crystal; symmetry; system; functional; remark; result
wurtzite magnesium telluride; -; beryllium substitutional on magnesium (BeMg), Be doping level: 6.25%; HSE06; -; "a-axis lattice constant 4.533 Å; c-axis lattice parameter 7.387 Å; average of the 4 shortest interatomic distances from the doping site 2.498 Å; change in average atomic volume -2.462 %"
Hf3TiS8; No. 166; 2D form, 3-layer; rVV10; -; CBM depth below vacuum 5.7 eV
HfSn2Se6; No. 148; antimony substitutional on selenium (SbSe), site fraction 1/24; r2SCAN+D3(BJ); -; computed E_LUMO − E_HOMO 0.000 eV
(001) Zr2N surface; No. 141; film 7.1 angstroms in thickness; HSE06; -; computed bandgap 0.0 eV
(10-10) Mg2Ga surface; No. 155; film 9.2 angstroms in thickness; PBEsol; -; "mean nearest-neighbour distance 2.860 Å; separation of the film's two opposite outermost atomic planes 7.814 Å; shortest interatomic distance d_min 2.726 Å"
Cu4MnSi2S7; P1; neutral S vacancy (site 4 of 4), 28-atom cell, from the pure elements; r2SCAN+rVV10; -; energy of formation 2.9 eV
α′-Ag3In; No. 221; palladium substitutional on silver (PdAg), site fraction 1/24; PBEsol; doubtful; DOS within ~0.4 eV of EF 0.321 states/eV per atom
ZrTe3 (zirconium tritelluride); No. 11; titanium substitutional on zirconium (TiZr), site fraction 1/8; optB88-vdW; doubtful: it includes the strain energy of another functional's geometry; substitution energy E_sub 1.0 eV
RaIn2P2; No. 194; neutral native phosphorus interstitial (P(i)), 30-atom host supercell; PBEsol; -; "total spin moment ms of the cell 1 μB; maximum local spin moment 0.194 μB"
ScCo4Sb2; No. 136; -; MACE-MPA-0 (machine-learned potential); -; volume per atom 15 Å3/atom
CsRbAg6Te3S; No. 8; -; HSE06; -; θD from elastic constants 102.3 K
YRhAl5; P4/mmm; Cd substituting for Al (12-fold site), 10% Cd; MS1; -; DOS within ~0.4 eV of EF 0.280 states/eV per atom
PtPd2Te6; No. 148; -; optPBE-vdW; -; DOS within ~0.2 eV of EF 0.488 states/eV per atom
Sc3Au2Al2Zn2; No. 8; -; HSE06; -; computed bandgap 0.0 eV
TaNiCu; No. 187; -; PET-OMat-S (machine-learned potential); -; formation energy -0.1 eV atom⁻¹
Ba2NbO4; No. 139; -; HLE17; -; DOS within ~0.2 eV of EF 0.489 states/eV per atom
In3AlAs4; No. 38; neutral indium vacancy (VIn) (site 2 of 2), 32-atom cell, μi = μi(pure element); MACE-MPA-0 (machine-learned potential); -; energy of formation 2.0 eV
TiNb15; Pm-3m; neutral Nb vacancy (site 4 of 4), 32-atom cell; r2SCAN+D3(BJ)-ATM; -; DOS within ~0.4 eV of EF 1.245 states/eV per atom
Co2PdNi2; R-3m; -; EAM (force field); -; "elastic stiffness coefficient c44 49.73 GPa; Poisson's ratio (Voigt–Reuss–Hill average) 0.340; longitudinal sound velocity vl (polycrystalline) 5.036 km s⁻¹; polycrystalline transverse sound velocity 2.478 km s⁻¹; θD from elastic constants 361.9 K"
Lu5Sn3O; Fmmm; neutral Lu vacancy (site 1 of 3), 36-atom cell, from the pure elements; SevenNet-l3i5 (machine-learned potential); -; energy of formation 1.3 eV
Co11Cu3; P-6m2; Au substituting for Co (site 1 of 6), 9.09% Au; LDA; -; "DOS within ~0.4 eV of EF 0.900 states/eV per atom; spin polarization near EF -56.08 %; total spin moment ms of the cell 16.09 μB; maximum local spin moment 1.698 μB"
(001) Ti2Nb surface; No. 139; film 4.4 angstroms in thickness; LDA; doubtful: it includes the strain energy of another functional's geometry; surface energy γ 1.9 J/m^2
Co3Al4; No. 160; -; r2SCAN; doubtful; volume per atom 13 Å3/atom
(11-20) Ti2PdN surface; No. 166; film 8.8 angstroms in thickness; HSE06; -; computed bandgap 0.0 eV